Q: What does hybrid DFT (HSE06) give for a nearest-neighbor V$_{\mathrm{Ge}}$–S$_{\mathrm{Ge}}$ pair in diamond-cubic Ge (Fd-3m) (at the measured lattice, charge -1, spin 1/2, about Cs symmetry, nucleus: Ge with 4 Ge at 2.45 to 2.46 Å, 4.33 Å from the atom with the most spin, mean of 2 alike) (remark: probably depends on the cell's size; sensitive to the k-mesh; the isotropic part lacks core polarization)?
A: The germanium-73 hyperfine tensor eigenvalue closest to zero is -2.98 MHz, the ⁷³Ge hyperfine principal value A$_2$ (ordered by magnitude) is -3.05 MHz and the ⁷³Ge principal hyperfine coupling constant (largest in magnitude) is -6.11 MHz.